Aluminum incorporated on the platinum sublattice (next to 8 Cu and 4 Pt) in Cu6PdPt5 (P2/m) (1 in every 10 substituted) was studied in GAM, where its density of states within about 0.4 eV of the Fermi level equals 0.649 states/eV per atom. Within r2SCAN+SOC, copper incorporated on the palladium sublattice (site 2 of 3) in AgLa2Pd4Si3 (P-4m2) (1 in every 16 substituted) is found to have a density of states within about 0.4 eV of the Fermi level of 0.518 states/eV per atom. Silver incorporated on the chromium sublattice in C11b AlCr2 (1 in every 18 substituted) was studied in DFT-LDA, where its density of states within about 0.4 eV of the Fermi level equals 0.752 states/eV per atom. Within r2SCAN meta-GGA, CoCrIr2 (P4/mmm) (remark: doubtful) is found to have a density of states within about 0.4 eV of the Fermi level of 0.848 states/eV per atom, a spin polarisation near the Fermi level of -30.51 %, a shear modulus (Hill average) of 140.8 GPa, a Young's modulus (Hill average) of 343.6 GPa, a largest spin moment on one atom of 2.752 μB and a Poisson's ratio (Hill average) of 0.220. A neutral vacancy on the titanium sublattice (13-fold site) in MoTi5 (P-1) (36-atom simulation cell) was studied in r2SCAN+SOC, where its density of states within about 0.4 eV of the Fermi level equals 1.200 states/eV per atom. A neutral tantalum antisite on the tungsten site in Si2Ta2W (P4/mbm) (30-atom simulation cell) was studied in GGA-PBEsol, where its density of states within about 0.4 eV of the Fermi level equals 0.545 states/eV per atom. Within r2SCAN meta-GGA, a neutral vacancy on the carbon sublattice in CHf2Sb (P63/mmc) (32-atom simulation cell) is found to have a density of states within about 0.4 eV of the Fermi level of 0.455 states/eV per atom. Within DFT-LDA, indium incorporated on the germanium sublattice (site 1 of 3) in Ca2Ge4Ir3Ni (C222) (1 in every 12 substituted) is found to have a density of states within about 0.4 eV of the Fermi level of 0.555 states/eV per atom.